Computed values

[DD-PBE0 on HSE06 geometries] monoclinic HfO2 (P21/c), interstitial Co, charge +2, spin 1/2, about Ci symmetry, nucleus: Hf with 7 O at 2.05 to 2.23 Å and 1 Co at 2.53 Å, 2.53 Å from the atom with the most spin, mean of 2 alike (remark: hardly checked against measurements for such a metal; the isotropic part lacks core polarization): isotropic hyperfine coupling constant of ¹⁷⁷Hf = -0.64 MHz, ¹⁷⁷Hf anisotropic hyperfine parameter b (A∥ = a + 2b) = 0.28 MHz